interstitially incorporated In in amorphous SiO2, charge q = +3, E_F − E_VBM = E_g/2, mean of the per-cell minimum-energy sites | r2SCAN+rVV10 on r2SCAN geometries (remark: not checked against measurements; a learned potential made the glass) | incorporation energy with respect to bulk In: 6.32 eV | dissolution energy with respect to a free In atom: 3.68 eV
gas-phase dissociative ionization e⁻ + BMe2(OCH2CF3) → BMe2 + OCH2CF3⁺ (rearranged) + 2 e⁻ | PBE0-D3(BJ)//ωB97X-D3(BJ) (remark: not checked against measurements) | thermodynamic threshold (T = 0 K): 13.61 eV
zincblende Ge0.5Si0.5, N_Ge, ordered structural model, 1×10²⁰ neutral defects per cm³, each with 1 unpaired electron, nitrogen displaced from the site on relaxation | r2SCAN + T-matrix and Boltzmann transport (remark: this method missed its lab check; leaves out scattering by the defect's spin or reorientation; the real, disordered material conducts heat much less well) | lattice thermal conductivity κ_L at 300 K in the mass-only approximation for defect scattering: 85.3 W/mK | lattice thermal conductivity at 300 K with defect scattering from force-constant changes only: 46.1 W/mK
CH3CH(CH3)NCH2 adsorbed on Ni/Si-terminated NiSi(010) (axes b < a < c) | detailed balance with unit sticking on RPBE//rev-vdW-DF2 (remark: the same calculation in rev-vdW-DF2 missed its lab check on binding energies) | log10(k_des/s⁻¹) at 200 °C: 4.8 | log10(k_des/s⁻¹) at 300 °C: 7.1 | log10(k_des/s⁻¹) at 400 °C: 8.7